DFT results

oxygen vacancy near the GeO2/Ge(001) interface, 5.1 Å into the amorphous GeO2 from interface 2, total charge 0, reaction: Ge-Ge + a free H atom → Ge• + H-Ge, or a bridge of H
functional: RPBE
remark: one path at one site in one model; a doubtful saddle; may include a change elsewhere in the stack; no saddle lies above both ends; not checked against measurements
ETS relative to the isolated neutral site and a free H atom: 0.15 eV